Calculated properties

Within r²SCAN+U, MnV3O9 (C2/c, no. 15) is found to have a nearest neighbours (V–O) of 1.63 Å and a nearest neighbours (Mn–O) of 1.91 Å.
Within r²SCAN+rVV10, La2YHfAs4 (P2/m, no. 10) is found to have a nearest neighbours (Hf–As) of 2.78 Å, a nearest neighbours (Y–As) of 2.88 Å and a nearest neighbours (La–As) of 2.99 Å.
KRuRhAs2 (I-4m2, no. 119) was studied in r2SCAN, where its nearest neighbours (Rh–As) equals 2.42 Å, its nearest neighbours (Ru–As) equals 2.42 Å and its nearest neighbours (K–As) equals 3.49 Å.
SrCaAuAl (Amm2, no. 38) was studied in r2SCAN, where its nearest neighbours (Au–Al) equals 2.58 Å, its nearest neighbours (Ca–Au) equals 3.18 Å and its nearest neighbours (Sr–Al) equals 3.30 Å.
MgCd(NO2)4·2H2O (C2/c) was studied in r2SCAN, where its nearest neighbours (H–O) equals 0.97 Å, its nearest neighbours (N–O) equals 1.24 Å, its nearest neighbours (Mg–O) equals 2.01 Å and its nearest neighbours (Cd–O) equals 2.38 Å.
MgFe2Al10 (Cmcm, no. 63) was studied in r2SCAN, where its nearest neighbours (Fe–Al) equals 2.48 Å, its nearest neighbours (Al–Al) equals 2.56 Å and its nearest neighbours (Mg–Al) equals 3.03 Å.
InSn3Se4 (P4/mmm, no. 123) was studied in r²SCAN+rVV10, where its nearest neighbours (In–Se) equals 2.97 Å and its nearest neighbours (Sn–Se) equals 2.97 Å.
Cu5Mn2(PO4)4(OH)2 (P-1) was studied in r²SCAN+U, where its nearest neighbours (H–O) equals 0.97 Å, its nearest neighbours (P–O) equals 1.52 Å, its nearest neighbours (Cu–O) equals 1.92 Å and its nearest neighbours (Mn–O) equals 2.11 Å.
Within r2SCAN, Pb3(AsO4)2 (lead orthoarsenate) (R-3m, no. 166) is found to have a nearest neighbours (As–O) of 1.68 Å and a nearest neighbours (Pb–O) of 2.34 Å.
orthorhombic caesium lead chloride (Pnma, no. 62) was studied in r²SCAN+rVV10, where its nearest neighbours (Pb–Cl) equals 2.85 Å and its nearest neighbours (Cs–Cl) equals 3.48 Å.
Within r2SCAN, LuPb2 (I4/mmm) is found to have a nearest neighbours (Lu–Pb) of 3.28 Å.
LiAcMgSe3 (P21/m, no. 11) was studied in r2SCAN, where its nearest neighbours (Li–Se) equals 2.45 Å, its nearest neighbours (Mg–Se) equals 2.68 Å and its nearest neighbours (Ac–Se) equals 3.10 Å.